First-principles data

* MoV₁₀(001) surface (space group #12), thickness t = 5.6 Å: DFT-HSE06 E_vac − E_F 3.70 eV
* Ag₄Au, (001) film, ~10 Å slab cut parallel to the {100} planes of the cubic parent structure: mBEEF electronic density of states near the Fermi level (within about 0.2 eV) 0.253 states/eV per atom
* NiAs-type ScTe (space group P63/mmc), Mn substituting for Sc, 1 in 18: HISS electronic density of states near the Fermi level (within about 0.4 eV) 0.040 states/eV per atom, spin polarization around the Fermi energy -0.65 %, maximum local spin moment 4.670 μB
* SnAg₆Au₅(001) surface (space group #71), thickness t = 6.1 Å: DFT-r2SCAN E_vac − E_F 4.60 eV